First-principles data

HISS + transition-state theory with r²SCAN prefactors run on an O vacancy in amorphous InGaZnO4 of low density (5.53 g/cm³), 168-atom sample no. 2 (remark: a learned potential made the glass; not checked against measurements) finished: lg(D / cm² s⁻¹) at 100 °C, Fermi level at E_C, with trapping at charge 0 = -29.3, lg(D / cm² s⁻¹) at 200 °C, Fermi level at E_C, with trapping at charge 0 = -23.1, lg(D / cm² s⁻¹) at 300 °C, Fermi level at E_C, with trapping at charge 0 = -19.0, lg(D / cm² s⁻¹) at 400 °C, Fermi level at E_C, with trapping at charge 0 = -16.1